Formula & Symmetry & Functional & B/G & Longitudinal elastic wave velocity (v_l) [km s⁻¹] & Speed of sound (transverse waves) [km s⁻¹] & Average acoustic velocity [km s⁻¹] & Debye temperature θ_D [K] & Minimum lattice thermal conductivity κ_min [W/(m·K)] \\
\hline
NaGdTiO4 & Pbcm & DFT-r2SCAN & 2.22 & 5.87 & 3.11 & 3.48 & 445 & 1.2 \\